At the harmonic transition-state theory on optB88-vdW//rev-vdW-DF2 level, Ru(CO)$_{5}$(ads) → Ru(CO)$_{4}$(ads) + CO(ads) on H-covered Ru(0001), initial H coverage 7.5 atoms nm⁻² (simulation cell of 1.59 nm² in the surface plane) (remark: the same calculation in rev-vdW-DF2 missed its lab check on clean surfaces' barriers; a ligand is bound by another atom than usual; it may split as it lands; may be too fast, as any rise to the separated fragments isn't counted) shows a log10 k$_{fwd}$ (s⁻¹) at 200 °C of 10.9, a log10 k$_{fwd}$ (s⁻¹) at 300 °C of 11.2 and a log10 k$_{fwd}$ (s⁻¹) at 400 °C of 11.4.
According to harmonic transition-state theory on RPBE//rev-vdW-DF2, dissociation of adsorbed CH$_{3}$OH into adsorbed CH$_{3}$ and OH on Rh(211) with 1.7 cyclopentadienyl (Cp) per nm² already adsorbed (simulation cell of 1.78 nm² in the surface plane) (remark: the layer rearranges into a higher form than its reference, and a lower one may exist; the search may have missed a lower arrangement of the layer) has a log10 k$_{fwd}$ (s⁻¹) at 200 °C of -6.9, a log10 k$_{fwd}$ (s⁻¹) at 300 °C of -3.4, a log10 k$_{fwd}$ (s⁻¹) at 400 °C of -0.9, a log10(k$_{rev}$/s⁻¹) at 300 °C, per site at unit coverages of -12.4 and a log₁₀ of the reaction probability per gas-surface collision at 300 °C, without blocking by the layer of -20.5.
At the harmonic transition-state theory on r2SCAN+rVV10//rev-vdW-DF2 level, CHCHC(CC)CC* dissociation to CCHC(CC)CC* + H* on the RuAl(110) surface exposing both Al and Ru (remark: the same calculation in rev-vdW-DF2 missed its lab check on barriers; the slab's lower magnetic state isn't used) shows a log10 k$_{fwd}$ (s⁻¹) at 200 °C of 9.8, a log10 k$_{fwd}$ (s⁻¹) at 300 °C of 10.5, a log10 k$_{fwd}$ (s⁻¹) at 400 °C of 11.0 and a log10(k$_{rev}$/s⁻¹) at 300 °C, per site at unit coverages of 6.4.
According to harmonic transition-state theory on r2SCAN+rVV10//rev-vdW-DF2, N$_{2}$* → 2 N* on NH-precovered Mo(321) (12.6 NH/nm²) (simulation cell of 1.11 nm² in the surface plane) (remark: the same calculation in rev-vdW-DF2 missed its lab check on clean surfaces' barriers; the barrier may be too high, as the path starts above the reactants' lowest state; the layer rearranges into a higher form than its reference, and a lower one may exist) has a log10 k$_{fwd}$ (s⁻¹) at 200 °C of 2.5, a log10 k$_{fwd}$ (s⁻¹) at 300 °C of 4.1, a log10 k$_{fwd}$ (s⁻¹) at 400 °C of 5.2 and a log10(k$_{rev}$/s⁻¹) at 300 °C, per site at unit coverages of -12.8.
At the harmonic transition-state theory on r2SCAN+rVV10//rev-vdW-DF2 level, the reaction Ir(Me-amd)(CO)2* → Ir(Me-amd)(CO)* + CO* on Ir(111) precovered with 5.0 C2H5 per nm² (1.61 nm² cell, Me-amd: N,N'-dimethylacetamidinate) (remark: the same calculation in rev-vdW-DF2 missed its lab check on clean surfaces' barriers; may be too fast, as any rise to the separated fragments isn't counted) shows a log10 k$_{fwd}$ (s⁻¹) at 200 °C of 10.1, a log10 k$_{fwd}$ (s⁻¹) at 300 °C of 10.7, a log10 k$_{fwd}$ (s⁻¹) at 400 °C of 11.1 and a log₁₀ of the reaction probability per gas-surface collision at 300 °C, without blocking by the layer of 0.0.
At the harmonic transition-state theory on RPBE//rev-vdW-DF2 level, the reaction Al(CH3CH(CH2)CH3)3Br* + ZrBr3* → Al(CH3CH(CH2)CH3)2Br* + Zr(CH3CH(CH2)CH3)Br3* on Al-terminated D023-ZrAl3(110) shows a log10 k$_{fwd}$ (s⁻¹ per site, unit coverages) at 200 °C of 0.0, a log10 k$_{fwd}$ (s⁻¹ per site, unit coverages) at 300 °C of 2.1, a log10 k$_{fwd}$ (s⁻¹ per site, unit coverages) at 400 °C of 3.6 and a log10(k$_{rev}$/s⁻¹) at 300 °C, per site at unit coverages of 0.0.
At the harmonic transition-state theory on rev-vdW-DF2 level, the reaction Al(iPr-amd)Cl* → AlCl* + iPr-amd* on Al/Cu-terminated θ-CuAl2(101) (iPr-amd: N,N'-diisopropylacetamidinate) (remark: this method missed its lab check on barriers) shows a log10 k$_{fwd}$ (s⁻¹) at 200 °C of -1.7, a log10 k$_{fwd}$ (s⁻¹) at 300 °C of 0.8, a log10 k$_{fwd}$ (s⁻¹) at 400 °C of 2.6 and a log10(k$_{rev}$/s⁻¹) at 300 °C, per site at unit coverages of 3.3.
According to harmonic transition-state theory on optB88-vdW//rev-vdW-DF2, adsorbed CH$_{3}$C(CH$_{2}$)CH$_{2}$ → adsorbed CH$_{3}$C(CH)CH$_{2}$ + adsorbed H on η2-CuAl(001) with Al/Cu termination, lattice axes labelled so that b < c < a (remark: the same calculation in rev-vdW-DF2 missed its lab check on barriers) has a log10 k$_{fwd}$ (s⁻¹) at 200 °C of 1.4, a log10 k$_{fwd}$ (s⁻¹) at 300 °C of 3.5, a log10 k$_{fwd}$ (s⁻¹) at 400 °C of 4.9 and a log10(k$_{rev}$/s⁻¹) at 300 °C, per site at unit coverages of 5.1.
According to harmonic transition-state theory on r2SCAN+rVV10//rev-vdW-DF2, the reaction ScBr3* → ScBr2* + Br* on Al/Sc-terminated Al3Sc(111) precovered with 16.4 Al per nm² (1.16 nm² cell) (remark: the same calculation in rev-vdW-DF2 missed its lab check on clean surfaces' barriers; the surface itself rearranges; the barrier may be too high, as the path starts above the reactants' lowest state; may be too fast, as any rise to the separated fragments isn't counted) has a log10 k$_{fwd}$ (s⁻¹) at 200 °C of 4.0, a log10 k$_{fwd}$ (s⁻¹) at 300 °C of 5.5 and a log10 k$_{fwd}$ (s⁻¹) at 400 °C of 6.6.
According to harmonic transition-state theory on optB88-vdW//rev-vdW-DF2, bond cleavage in adsorbed COH yielding CO* + H* on the Mo/Si termination of tetragonal MoSi$_{2}$(110) (remark: the same calculation in rev-vdW-DF2 missed its lab check on barriers) has a log10 k$_{fwd}$ (s⁻¹) at 200 °C of 4.4, a log10 k$_{fwd}$ (s⁻¹) at 300 °C of 5.9, a log10 k$_{fwd}$ (s⁻¹) at 400 °C of 6.9 and a log10(k$_{rev}$/s⁻¹) at 300 °C, per site at unit coverages of -3.9.
According to harmonic transition-state theory on rev-vdW-DF2, the decomposition of Si$_{3}$H$_{8}$* to SiH$_{3}$SiH$_{2}$* + SiH$_{3}$* on CH$_{2}$CHCH$_{2}$-covered Co/Si-terminated CoSi(100) at 3.4 CH$_{2}$CHCH$_{2}$/nm² (simulation cell of 1.17 nm² in the surface plane) (remark: this method missed its lab check on clean surfaces' barriers; the layer rearranges into a higher form than its reference, and a lower one may exist; it may split as it lands; the barrier may be far too high, as the path may not begin at the reactant's lowest pose; a lower path, on which other bonds change too, may exist) has a log10 k$_{fwd}$ (s⁻¹) at 200 °C of -12.9, a log10 k$_{fwd}$ (s⁻¹) at 300 °C of -8.7 and a log10 k$_{fwd}$ (s⁻¹) at 400 °C of -5.7.
According to harmonic transition-state theory on rev-vdW-DF2, the reaction CHCH2NH2* → CCH2NH2* + H* on Co/Si-terminated CoSi2(110) (remark: this method missed its lab check on barriers; a much lower path may exist) has a log10 k$_{fwd}$ (s⁻¹) at 200 °C of -0.4, a log10 k$_{fwd}$ (s⁻¹) at 300 °C of 2.1, a log10 k$_{fwd}$ (s⁻¹) at 400 °C of 3.8 and a log10(k$_{rev}$/s⁻¹) at 300 °C, per site at unit coverages of 7.4.
At the harmonic transition-state theory on r2SCAN+rVV10//rev-vdW-DF2 level, *CHCHCC → *C$_{2}$H$_{2}$ + *C2 on the Al-terminated (10-11) facet of Ni$_{2}$Al$_{3}$ (remark: the same calculation in rev-vdW-DF2 missed its lab check on barriers) shows a log10 k$_{fwd}$ (s⁻¹) at 200 °C of 0.2, a log10 k$_{fwd}$ (s⁻¹) at 300 °C of 2.5, a log10 k$_{fwd}$ (s⁻¹) at 400 °C of 4.2 and a log10(k$_{rev}$/s⁻¹) at 300 °C, per site at unit coverages of 4.4.
At the harmonic transition-state theory on optB88-vdW//rev-vdW-DF2 level, TiBr$_{2}$* → TiBr* + Br* on the Si/Ti-terminated C54-TiSi$_{2}$(131) surface (lattice parameters a < b < c) (remark: the same calculation in rev-vdW-DF2 missed its lab check on barriers; the saddle has no imaginary mode on a rigid slab) shows a log10 k$_{fwd}$ (s⁻¹) at 200 °C of 2.4, a log10 k$_{fwd}$ (s⁻¹) at 300 °C of 4.2, a log10 k$_{fwd}$ (s⁻¹) at 400 °C of 5.5 and a log10(k$_{rev}$/s⁻¹) at 300 °C, per site at unit coverages of 10.4.
At the harmonic transition-state theory on rev-vdW-DF2 level, the reaction Ni(CH2CHCH2)(Cp)* → Ni(Cp)* + CH2CHCH2* on Ni-terminated δ-Ni2Si(100) (axes b < a < c) precovered with 5.7 CH3 per nm² (1.05 nm² cell) (remark: this method missed its lab check on clean surfaces' barriers; the layer rearranges into a higher form than its reference, and a lower one may exist; may be too fast, as any rise to the separated fragments isn't counted) shows a log10 k$_{fwd}$ (s⁻¹) at 200 °C of -1.3, a log10 k$_{fwd}$ (s⁻¹) at 300 °C of 1.1, a log10 k$_{fwd}$ (s⁻¹) at 400 °C of 2.8 and a log₁₀ of the reaction probability per gas-surface collision at 300 °C, without blocking by the layer of -11.2.
At the harmonic transition-state theory on RPBE//rev-vdW-DF2 level, Ni(acac)(ads) → Ni(ads) + acac(ads) on NiSi(111) with mixed Ni/Si termination (acac: acetylacetonate) (remark: no saddle was found on the path) shows a log10 k$_{fwd}$ (s⁻¹) at 200 °C of 12.4, a log10 k$_{fwd}$ (s⁻¹) at 300 °C of 12.6, a log10 k$_{fwd}$ (s⁻¹) at 400 °C of 12.8 and a log10(k$_{rev}$/s⁻¹) at 300 °C, per site at unit coverages of 11.2.
At the harmonic transition-state theory on optB88-vdW//rev-vdW-DF2 level, the surface step Ti(CH$_{3}$)(ads) → Ti(ads) + CH$_{3}$(ads) on Ti$_{5}$Si$_{3}$(0001) with mixed Si/Ti termination (remark: the same calculation in rev-vdW-DF2 missed its lab check on barriers; the program warned about an electronic state) shows a log10 k$_{fwd}$ (s⁻¹) at 200 °C of 5.7, a log10 k$_{fwd}$ (s⁻¹) at 300 °C of 6.9, a log10 k$_{fwd}$ (s⁻¹) at 400 °C of 7.8 and a log10(k$_{rev}$/s⁻¹) at 300 °C, per site at unit coverages of 3.4.